| Compound | Symmetry | Theory | Result |
|---|---|---|---|
| Ta5AlB2 | I4/mcm | r2SCAN | intensity reflection coefficient at 450 nm 46 %; intensity reflection coefficient at 550 nm 49 %; intensity reflection coefficient at 633 nm 51 %; intensity reflection coefficient at 650 nm 51 % |
| zirconium cobalt gallium boride (Zr2Co5GaB2) | #127 | r2SCAN | minimum Co–B interatomic distance 2.09 Å; minimum Zr–B interatomic distance 2.52 Å; minimum Co–Ga interatomic distance 2.54 Å |
| Sr2GaCmO5 | Fmmm | r2SCAN | mean net atomic charge of Sr from Bader analysis 1.59 e; mean net atomic charge of Ga from Bader analysis 1.82 e; mean net Bader charge per curium atom 2.06 e; mean net atomic charge of O from Bader analysis -1.41 e |
| strontium bismuth tantalum oxide (SrBiTaO6) | #163 | r2SCAN | electron band mass 0.68 m_e |
| yttrium zirconium sulfide (YZrS3) | #62 | r2SCAN | ΔEf -2.08 eV atom⁻¹ |
| LiCs2AsS4 | #70 | r2SCAN+rVV10 | minimum As–S interatomic distance 2.17 Å; minimum Li–S interatomic distance 2.41 Å; minimum Cs–S interatomic distance 3.52 Å |
| Sc-Pd compound Sc5Pd2 | #66 | r2SCAN | Fermi-level DOS projected onto Sc 3d orbitals (per eV per Sc atom) 0.81; Fermi-level DOS projected onto Pd 4d orbitals (per eV per Pd atom) 0.12 |
| calcium nickel copper silicide (Ca2Ni3CuSi4) | #115 | r2SCAN | imaginary part of the dielectric constant due to interband transitions at 3 eV 7.3; imaginary part of the dielectric constant due to interband transitions at 5 eV 7.5 |
| GdLuCu2O2Te2 | P4mm | r2SCAN | Lu quadrupolar coupling constant CQ (absolute value) 2143 MHz; highest zero-field quadrupole resonance frequency of the Lu nuclei 459 MHz; copper electric field gradient (Vzz) 0.62 ×10²¹ V/m²; asymmetry parameter η of the Cu EFG tensor 0.97; Cu quadrupolar coupling constant CQ (absolute value) 3.30 MHz; highest zero-field quadrupole resonance frequency of the Cu nuclei 1.89 MHz |
| Mn12O7F17 | P1 | r2SCAN+U | plasma energy ħω_p 0.36 eV; rms band velocity at the Fermi level 0.68 ×10⁵ m/s; ρλ 286 ×10⁻¹⁶ Ω m²; ωp,min 0.22 eV; largest principal plasma frequency 0.49 eV; best-axis ρλ 175 ×10⁻¹⁶ Ω m² |
| ZnIr2RuMg2Y3 | #38 | r2SCAN | volume 19.8 Å^3/atom |
| La2OCl3 | #12 | HSE06 | calculated smallest direct gap 1.79 eV; calculated SOC-corrected band gap 1.77 eV |